Calculated properties

Formula; Space group; System; Theory; Remark; Result
magnesium cadmium telluride (MgCd₅Te₆); Pm, monoclinic; -; r2SCAN+rVV10; doubtful: it includes the strain energy of another functional's geometry; MgTe–CdTe mixing energy (R3m endmembers as reference) 1.043 meV per atom
W3Si4; I4/mmm; +3.38% shear strain between [110] and [001]; PET-OMat-S (machine-learned potential); -; "E_strain 9.365 meV per atom; τ 6.382 GPa"
SiC₂N₄; Pn-3m, cubic; -; HSE06; -; computed E_gap 5.59 eV
VNi₅ intermetallic; P-1, triclinic; -; LDA; -; mean density of states in a window of roughly ±0.4 eV centred on E_F 1.126 states/eV per atom